First-principles data

When Hg1 O2 Sc1 (space group No. 166) is calculated with r2SCAN+rVV10, the smallest eigenvalue of the plasma frequency tensor is 2.95 eV, the planar-surface αs is 68 %, the Q_LSP (−ε′/ε″) at 633 nm is 0.00, the reflectance at 633 nm is 14 % and the 633 nm reflectivity contrast between light polarizations is 7 points.